DFT results

low-density amorphous structure of InGaZnO4 at 4.75 grams per cubic centimetre, O atom (bonded to 1 In, 1 Ga and 1 Zn; 3.30 Å from the defect) at an O vacancy holding one H (charge -1; as H on metal; the missing O was bonded to 3 In; nearest metals In at 2.0 Å, In at 2.2 Å, In at 2.3 Å, Ga at 3.2 Å and Zn at 3.6 Å); r2SCAN (remark: not checked against measurements; a learned potential made the glass; it may ionize in a larger cell; metals trap two of the electrons, and in HSE06 such forms are almost never as stable as charge +1; without the cell's charged background, about 0.2 eV higher per unit of positive charge; with the core hole its sign may differ); initial-state O 1s binding energy relative to the average for oxygen in the defect-free film 0.04 eV; initial-state ΔBE(O 1s) vs. the same atom without the defect -0.04 eV
a-In–Ga–Zn–O with cation ratio In:Ga:Zn = 1:1:2, O atom (bonded to 1 In, 1 Ga and 1 Zn; 2.99 Å from the defect) at an O vacancy (charge +2; the missing O was bonded to 1 In and 2 Ga; nearest metals In at 2.2 Å, Ga at 3.0 Å, Ga at 3.0 Å, Zn at 3.1 Å and Ga at 3.4 Å); r2SCAN (remark: not checked against measurements; a learned potential made the glass; without the cell's charged background, about 0.2 eV higher per unit of positive charge; with the core hole its sign may differ); initial-state O 1s binding energy relative to the average for oxygen in the defect-free film 0.17 eV; initial-state ΔBE(O 1s) vs. the same atom without the defect 0.26 eV
amorphous In-Ga-Zn oxide (In:Ga:Zn = 1:3:2), O atom (bonded to 1 In and 2 Ga; to 1 In, 2 Ga and 1 Zn without the defect; 2.74 Å from the defect) at interstitial H (charge -1; as H on metal; nearest metals Ga at 1.6 Å, Ga at 2.4 Å, Zn at 2.4 Å, Ga at 2.8 Å and Zn at 2.9 Å); r2SCAN (remark: not checked against measurements; a learned potential made the glass; usually not the lowest form at this charge; includes a lasting rearrangement of the glass; without the cell's charged background, about 0.2 eV higher per unit of positive charge; with the core hole its sign may differ); initial-state O 1s binding energy relative to the average for oxygen in the defect-free film 0.17 eV; initial-state ΔBE(O 1s) vs. the same atom without the defect 0.17 eV
amorphous In-Ga-Zn oxide (In:Ga:Zn = 1:1:4), O atom (bonded to 4 Zn; 3.37 Å from the defect) at interstitial H (charge -1; as H on metal; nearest metals Zn at 1.6 Å, Zn at 1.9 Å, Zn at 2.6 Å, Zn at 2.8 Å and Zn at 2.9 Å); r2SCAN (remark: not checked against measurements; a learned potential made the glass; usually not the lowest form at this charge; includes a lasting rearrangement of the glass; without the cell's charged background, about 0.2 eV higher per unit of positive charge; with the core hole its sign may differ); initial-state O 1s binding energy relative to the average for oxygen in the defect-free film 0.24 eV; initial-state ΔBE(O 1s) vs. the same atom without the defect 0.32 eV
a-In–Ga–Zn–O with cation ratio In:Ga:Zn = 1:2:1, O atom (bonded to 3 Ga; 3.32 Å from the defect) at an O vacancy (charge 0; the missing O was bonded to 3 Ga; nearest metals Ga at 1.6 Å, Ga at 1.6 Å, Ga at 2.4 Å, Ga at 3.2 Å and Zn at 3.4 Å); r2SCAN (remark: not checked against measurements; a learned potential made the glass; with the core hole its sign may differ); initial-state O 1s binding energy relative to the average for oxygen in the defect-free film 0.07 eV; initial-state ΔBE(O 1s) vs. the same atom without the defect -0.34 eV
amorphous In-Ga oxide (In:Ga = 1:1), O atom (bonded to 1 In and 2 Ga; 3.30 Å from the defect) at an O vacancy (charge +2; the missing O was bonded to 4 In; nearest metals In at 2.1 Å, In at 2.2 Å, In at 2.5 Å, In at 2.7 Å and Ga at 3.7 Å); r2SCAN (remark: not checked against measurements; a learned potential made the glass; without the cell's charged background, about 0.2 eV higher per unit of positive charge; with the core hole its sign may differ); initial-state O 1s binding energy relative to the average for oxygen in the defect-free film 0.59 eV; initial-state ΔBE(O 1s) vs. the same atom without the defect 0.08 eV
a-In–Ga–Zn–O with cation ratio In:Ga:Zn = 2:1:1, O atom (bonded to 3 In and 1 Ga; 2.74 Å from the defect) at an O vacancy holding two H (charge 0; as two H on metals; the missing O was bonded to 3 In and 1 Zn; nearest metals In at 2.0 Å, In at 2.2 Å, In at 2.3 Å, Zn at 3.1 Å and Ga at 3.6 Å); r2SCAN (remark: not checked against measurements; a learned potential made the glass; with the core hole its sign may differ); initial-state O 1s binding energy relative to the average for oxygen in the defect-free film 0.48 eV; initial-state ΔBE(O 1s) vs. the same atom without the defect 0.14 eV
amorphous Ga-Zn oxide (Ga:Zn = 2:1), O atom (bonded to 1 Ga and 2 Zn; 3.40 Å from the defect) at an O vacancy holding one H (charge -1; as H on metal; the missing O was bonded to 3 Ga; nearest metals Ga at 1.4 Å, Ga at 1.6 Å, Ga at 2.2 Å, Ga at 3.4 Å and Zn at 3.4 Å); r2SCAN (remark: not checked against measurements; a learned potential made the glass; metals trap two of the electrons, and in HSE06 such forms are almost never as stable as charge +1; without the cell's charged background, about 0.2 eV higher per unit of positive charge; with the core hole its sign may differ); initial-state O 1s binding energy relative to the average for oxygen in the defect-free film -0.77 eV; initial-state ΔBE(O 1s) vs. the same atom without the defect -0.17 eV